First-principles data

Compound; Space group; System; Method; Remark; Result
CaMn₂O₄; Fdd2; compare: structure; LDA against the same structure relaxed again; -; energy in LDA above the lower structure in its try's report 52 meV per atom
Li3Ag5Cd8In8S24; P2; -; DFT-r2SCAN; -; bulk modulus 52 GPa
Sc₂As; P4/nmm; -; DFT-r2SCAN; -; surface energy of the lowest termination of the easiest face 1.06 J/m²
NiRh₂O₆; P4₂/mnm; neutral vacant O site (VO), O-rich limit; DFT-r2SCAN; -; defect formation energy 2.25 eV
Lu6Ni3Zn2; I4/mmm; -; DFT-r2SCAN; -; "largest atomic moment 0.08 μB; magnetisation 0.02 T; size of the spin polarisation at Fermi level 1 %; lead of parallel spins over the best other order 5 meV per magnetic atom"
ruthenium(II) bromide (RuBr₂); P-3m1; -; the study of doping limits (r2SCAN+rVV10, against HSE06's band edges); -; "p-type doping limit above the valence-band top -1.20 eV; n-type doping limit below the conduction-band bottom 2.60 eV"
KCuTeO5; P21/m; (010) surface; r2SCAN+rVV10; perhaps lowered by a distortion; surface energy 0.73 J/m²
Lu₁₂Zr₁₁PO₄₁N; Cm; -; DFT-r2SCAN; -; energy of formation -3.58 eV per atom
BiRhO₃; Cmcm; (010) slab; DFT-r2SCAN; -; work function 4.06 eV
Ba₄Pt₂HfTiO₁₂; P6₃mc; K incorporated on the Ba sublattice (KBa); r2SCAN+rVV10, against HSE06's band edges; -; "defect's deepest level, from the nearer band edge 0.45 eV; dopant acceptor level above the valence-band top 0.45 eV"
ScGaN₂; Pna2₁; -; DFT-r2SCAN; -; electronic permittivity by r2SCAN 5.87
Li₃Mg₂TaO₆; Fddd; -; DFT-r2SCAN; -; energy of formation -2.81 eV per atom
Hf₂In; P6₃/mmc; -; derived from r2SCAN, and from the RPA on the lowest face (on RPBE's orbitals, with r2SCAN's relaxation); -; ratio of shear modulus times atomic spacing to surface energy by the RPA 10.1
RbYTe2; R-3m; -; r2SCAN+rVV10; -; volume 37.0 Å³ per atom
Sr₇GdMn₈Se₈O₄₈; P1; -; r2SCAN+U; -; volume 12.6 Å³ per atom
AuP₅O₁₃; Pc; -; DFT-HSE06; -; calculated band gap 3.73 eV
Ba₁₆HfOsW₆O₄₀; P1; (111) slab; DFT-r2SCAN; -; surface energy 0.56 J/m²
Na₂CaTeBr₂; Ibam; (010) slab, against: InP; band alignment (HSE06, as a correction to r2SCAN); from the mean of two faces 0.6 eV apart; "barrier for electrons from InP by HSE06 2.53 eV; barrier for holes from InP by HSE06 -0.45 eV; limiting barrier from InP by HSE06 -0.45 eV"
Be₁₁NiSe₁₂; Fdd2; -; HSEsol; -; net moment 0.00 μB per atom
Ca₃GeSi₂O₉; P-1; -; DFT-r2SCAN; -; bulk modulus 96 GPa
NaGaSi₂O₆; Pbcn; -; DFT-r2SCAN; -; calculated band gap 5.17 eV
Co₂TcO₄(OH)₃; P-3; -; r2SCAN+U+rVV10; -; "exfoliation energy 12.4 meV/Å²; exfoliation energy without the dispersion term 2.9 meV/Å²"
La₂Th₂CN₃; Pmmm; -; DFT-r2SCAN; -; "density 8.95 g/cm³; energy above competing phases 59 meV/atom; cohesive energy 6.52 eV/atom; states at Fermi level 0.22 per eV per atom"
Pb₂HfO₆; Pbcn; (010) slab, against: Si; r2SCAN+rVV10; -; "semilocal ionisation energy 7.52 eV; semilocal electron affinity 6.29 eV"